First-principles data

Si0.5Ge0.5(100)-(2×1), with one H on each dimer atom, etch step (*Ge)2(*SiH)Ge• + F2(g) → (*Ge)2(*SiH)GeF + F(g) (the dangling bond taking F from F2), 1.22 nm² cell
functional: r²SCAN+rVV10
remark: this method missed its lab check on barriers; no saddle was found; one random arrangement of the alloy; other bonds change too; semilocal DFT tends to lower or remove radicals' barriers
overall reaction barrier, taken as the greatest climb from any state to a later one on the energy profile including desorption: 3.63 eV

bare α-quartz SiO2(0001), closed by siloxane bridges, one impact of a neutral 25 eV Ar atom, incident along the normal, on a line that passes 1.66 Å from O at the top and 1.59 Å from O 0.2 Å below the top, slab at 0 K, depths below the host's highest atom, negative above it
functional: r²SCAN molecular dynamics
remark: one trajectory, not a mean
total kinetic energy of the slab atoms after 1.2 fs: 0.00 eV
total kinetic energy of the slab atoms after 7.1 fs: 0.00 eV
total kinetic energy of the slab atoms after 13.1 fs: 0.02 eV
total kinetic energy of the slab atoms after 19.4 fs: 0.55 eV
total kinetic energy of the slab atoms after 22.2 fs: 1.37 eV
total kinetic energy of the slab atoms after 26.8 fs: 3.59 eV

Zn-Mo co-doped h-BN-like GaN (37.5% Zn, 12.5% Mo of cation sites), constrained to be planar, 0 GPa, Ga24Zn18Mo6N48 quasirandom supercell, single configuration
functional: LDA
remark: not checked against measurements; a structure has almost no gap, so the k-mesh may be too coarse; an electronic state is unsure
energy referenced to the wurtzite polymorph: 203.5 meV per formula unit

ZrO2 in the tetragonal P42/nmc phase with 3.12% germanium and 3.12% tin substitution on the cation sublattice, 0 GPa, Zr30GeSnO64 quasirandom supercell, single configuration
functional: r²SCAN
remark: not checked against measurements
shortest edge length of the pseudo-cubic unit cell: 5.087 angstrom
middle pseudocubic lattice parameter: 5.088 angstrom
maximum pseudocubic lattice parameter: 5.238 angstrom

S diffusion along the coincidence-site-lattice interface between Cu(111) and Al-terminated α-Al2O3(0001), 13:4 coincidence cell, rotation angle 13.9°, Al2O3 strained by -4.2% and -4.2%
functional: PBEsol
remark: the same calculation in r2SCAN missed its lab check; an idealized interface; metastable, as the host can rebuild around the defect; the cell's two interfaces act on each other across the thin layer
E(S interstitial or interstitialcy) − E(most stable S state there): 0.73 eV

reaction Ni(acac)2(g) + SiH(CH3)3(g) → Ni(s) + SiH3OC(CH3)(CHC(CH3)(O))(g) + 7/2 C2H4(g) + CO2(g), acac: acetylacetonate
functional: RPBE//rev-vdW-DF2
remark: this method missed its lab check, putting depositions too far uphill
reaction energy without zero-point or thermal corrections: 2.88 eV
ΔG_rxn (200 °C, each gas at 1 bar): -0.03 eV
ΔG_rxn (300 °C, each gas at 1 bar): -0.56 eV
ΔG_rxn (400 °C, each gas at 1 bar): -1.09 eV

CH3OH* → CH3* + OH* on CH2CHCHCH2-precovered Mo(110) (1.8 CH2CHCHCH2/nm²), surface cell area 1.12 nm²
functional: RPBE//rev-vdW-DF2
remark: the layer has a lower arrangement that the search missed
energy barrier for the surface reaction from the adsorbed initial state: 1.00 eV
reverse barrier referenced to the products adsorbed separately: 2.54 eV
ΔE_a,app (covered − clean), with gas-phase reference states: -0.02 eV

α-Al2O3 (space group R-3c, rhombohedral), Te substituting for O, total magnetic moment 1 μB for q = +3 and 0 μB for q = +2, metastable configuration at q = +2
functional: r²SCAN
remark: one charge is never the lowest (negative U); such values missed their lab check
photoluminescence linewidth at 0 K for recombination of a conduction-band electron with the defect in charge state +3: 0.66 eV
PL band width W(0 K) for hole capture by the +2 state: 0.63 eV

cation–anion codoped Pca2₁ ZrO2 (Al on 6.25% of cation sites, H on 3.12% of anion sites), σ = 0, one Zr30Al2O62H2 SQS supercell, coherent polarization reversal with polar/spacer layer exchange
functional: HSE06 on r²SCAN+rVV10 geometries
remark: not checked against measurements
polarization switching barrier: 36.2 meV per formula unit

freestanding HfO2 membrane with (111) faces and 6 cation layers, derived from the monoclinic P21/c polymorph, bare, doped with 1 Al for Hf and 1 interstitial H per 49 Å² cell, dopants in the middle layers
functional: r²SCAN+rVV10
remark: not checked against measurements; the k-mesh can miss a band edge
ionisation energy on the higher-vacuum-level side: 7.16 eV
ionisation potential referenced to the lower of the two faces' vacuum levels: 6.97 eV
electron affinity of the surface with the higher vacuum level: 2.75 eV
electron affinity (E_vac − E_C), lower-E_vac surface: 2.56 eV
theoretical bandgap (counting any surface states): 4.41 eV

the reaction Ru(CH3)Cp(CO)2(g) + 23/4 NH3(g) → Ru(s) + 23/4 HCN(g) + 2 CO(g) + 37/4 H2(g) + 1/4 CH4(g)
functional: rev-vdW-DF2
remark: this method missed its lab check, putting depositions too far uphill
reaction energy without zero-point or thermal corrections: 13.42 eV
ΔG_rxn (200 °C, each gas at 1 bar): 4.45 eV
ΔG_rxn (300 °C, each gas at 1 bar): 3.05 eV
ΔG_rxn (400 °C, each gas at 1 bar): 1.62 eV

atomic H adsorbed on Al-terminated γ-TiAl(110) precovered with 10.2 CH3 per nm², 1.37 nm² cell
functional: rev-vdW-DF2
remark: this method missed its lab check on clean surfaces; the surface itself rearranges; the layer rearranges into a lower form than its reference; may include a further rebuilding of the surface
ΔE_f (vs. H2(g)): -0.78 eV
ΔΔE_ads vs. clean surface (positive = weaker binding): -0.21 eV

amorphous GaZnO_x (Ga/Zn = 1/5), Zn atom (bonded to 4 O at 1.91 to 2.09 Å), pristine structure from quench run 5
functional: r²SCAN
remark: such values missed their lab check; a learned potential made the glass
QCC C_Q for Zn-67: -24.4 MHz
EFG asymmetry parameter η: 0.17

monoclinic HfO2 (space group P21/c), interstitial F, charge -1, no free-carrier scattering, 1e20 defects/cm³, axes a < b < c
functional: r²SCAN + T-matrix and Boltzmann transport
remark: this method missed its lab check on dopants that give free carriers; the defect's scattering is probably a little low; the host's anharmonic force constants fit less well than usual
κ_L along a at 300 K: 10.5 W m-1 K-1
b-axis lattice thermal conductivity κ_lat at 300 K: 11.7 W m-1 K-1
κ_lat normal to the ab plane at 300 K: 9.00 W m-1 K-1

Si0.5Ge0.5 grown pseudomorphically on Si(001), Si atom (bonded to 2 Si at 2.36 Å and 1 Ge at 2.48 Å; 2.1 Å from the defect's centre; 6.0 Å into the Si0.5Ge0.5 from the interface) at a Ge vacancy (charge -2; 4.9 Å into the Si0.5Ge0.5 from the interface) in a stack
functional: PBEsol ΔSCF on HSE06 geometries
remark: atoms' shifts narrowly missed their lab check; one small model of the interface; the frozen core made Si's shifts 12% too large in test molecules
Si 2p BE shift vs. the same atom without the defect: -0.68 eV
initial-state part of the defect-induced Si 2p BE shift (same atom, with vs. without the defect): -0.49 eV
final-state relaxation contribution to the Si 2p BE shift vs. the same atom with no defect: -0.19 eV

InGaZnO4 (space group P2/m, monoclinic), Ga on the Zn site adjacent to Zn on the Ga site, cation-ordered cell, M = 1 μB at charge +1, M = 0 μB at charge 0, metastable structure in charge state 0
functional: HISS
remark: the carrier changes its orbital on the way; from an extrapolated curve; such barriers missed their lab check, and real ones can be far lower
E_b,p (classical, CC diagram, q = 0 before capture): 0.03 eV

β-Si3N4(0001) with 6.0 NH2/nm² and 6.0 NH/nm², band of the bend of NH bonded to two Si (the higher in wavenumber of 2 such; 2 modes per cell) at the reacting site after the step N-H* + N-Hf(NH2)3* → (N)2Hf(NH2)2* + NH3 (earlier: HfCl4 binds at N-H and loses Cl as HCl, then NH3 replaces the grafted group's Cl with NH2, releasing HCl (three times)), cell area 1.5 nm²
functional: rev-vdW-DF2
remark: such values missed their lab check in r2SCAN+rVV10; the product may have lower forms
intensity-weighted band center in the harmonic approximation: 1152 1/cm

beta-Ga2O3 (space group C2/m), Ta on Ga's site, charge +1, spin 1/2, on the Ga site with 6 O at a mean 2.00 Å, about Cs symmetry, nucleus: Ga with 6 O at 1.91 to 2.08 Å, 3.14 Å from the atom with the most spin, mean of 2 alike
functional: HSE06
remark: sensitive to the k-mesh; the isotropic part lacks core polarization
smallest-magnitude principal value of the ⁶⁹Ga hyperfine tensor: 312 MHz
⁶⁹Ga A-tensor eigenvalue of intermediate magnitude: 314 MHz
principal value of A(⁶⁹Ga) with the greatest magnitude: 322 MHz

gallium vacancy near the interface of SiO2 with the two polar faces of GaN, in GaN, 3.9 Å from interface 2 (GaN (000-1), N face, against SiO2), 4 N neighbours
functional: HISS
remark: one site in one model; the same calculation in HSE06 missed its lab check
effective electron correlation energy, U_eff, of the defect in charge state -1: 0.51 eV

amorphous indium gallium zinc oxide with an atomic ratio of In:Ga:Zn = 1:2:1, In atom (bonded to 6 O; 3.47 Å from the defect) at interstitial H (charge -1; as a hydroxyl; nearest metals Ga at 2.3 Å, Ga at 2.4 Å, In at 2.5 Å, Ga at 2.6 Å and In at 2.9 Å)
functional: HSE06 on r²SCAN geometries
remark: such values missed their lab check, which had only other elements; a learned potential made the glass; metals trap two of the electrons, and in HSE06 such forms are almost never as stable as charge +1; includes a lasting rearrangement of the glass
¹¹⁵In NQCC (C_Q): 296 MHz

Σ3 (111)[1-10] symmetric tilt CSL boundary in CsCl-type NiAl with Ni substituted by Zn, 1 solute atom per 0.57 nm²
functional: PBEsol
remark: not checked against measurements
E_seg at the most stable segregation site, relative to a substitutional site in bulk NiAl (negative if bound): -0.50 eV

Zn2SnO4 (P4122) with F replacing 6.25% of the O atoms, i.e. 3.1×10²¹ F atoms per cm³, dopants neutral and periodically repeated, neighbours 3 Zn and 1 Sn, cell held at the undoped r2SCAN lattice, Wyckoff site symmetry 1, SOC off
functional: TASK on r²SCAN geometries
remark: not checked against measurements; another form is close in energy, and other methods may prefer it
Fermi energy measured from the bottom of the conduction band for rigid filling of the undoped host bands with as many electrons: 1.801 eV
D(E_F) for rigid bands of the pure host at matched electron density: 3.8e+21 per eV per cm³

product complex of the gas-phase abstraction Ir(MeCp)(chd) + O → Ir(cyclo[CH2CHCHCHCHCH])(MeCp) + OH, triplet; chd: 1,3-cyclohexadiene
functional: PW6B95-D3(BJ)//ωB97X-D3(BJ)
remark: not checked against measurements
enthalpy at 298 K with respect to the infinitely separated reactants: -232.3 kJ mol⁻¹

reaction TiCpCl3* → TiCpCl2* + Cl* on Al-terminated Al3Ti(110) precovered with 7.1 CH3 per nm², surface cell area 1.4 nm²
functional: RPBE//rev-vdW-DF2
remark: the layer has a lower arrangement that the search missed; the saddle has no imaginary mode on a rigid slab; the program warned about an electronic state; the search may have missed a lower arrangement of the layer; the layer is metastable; it binds differently on the clean surface
ΔE_a,app (covered − clean), with gas-phase reference states: 1.28 eV